Computed values

[PBEsol+SOC] rutile SnO2 (No. 136), -1.5% isotropic strain within the (001) plane: directional harmonic mean hole mass ⟨1/mh*⟩⁻¹ = 1.353 m_e
[LDA] ordered AlAs0.75Sb0.25 (No. 121): calculated lowest direct band-gap energy E_dir = 1.033 eV